Simulation summary

AlB4P3As2 (R3m) (at 6 GPa) was studied in HSE06, where its calculated Eg equals 0.63 eV. Within PBEsol, YCuZn4 (R3m) is found to have a calculated Eg of 0.00 eV. Al2InGaAsSb3 (Amm2) was studied in LDA, where its θD^el equals 264.3 K. Within HSE06, Cr3N2 (R-3m) is found to have a lowest optical-branch frequency at the BZ center (negative for an imaginary mode) of 152.5 1/cm.